DFT results

[rev-vdW-DF2] C5PbSi5Sn in P3m1, #156, +0.8% (0001) biaxial strain: out-of-plane strain normal to (0001) = -0.132 %
[PBE+D3(BJ)] 6H-CdI2 in P-3m1, +1.5% biaxial strain in the (0001) plane: out-of-plane strain normal to (0001) = -1.190 %